Simulation summary

Crystal & Theory & Worst-axis resistivity scaling figure of merit ρ$_0$ × λ [×10⁻¹⁶ Ω m²] \\
\hline
HP-ErAgSn & r2SCAN meta-GGA & 107 \\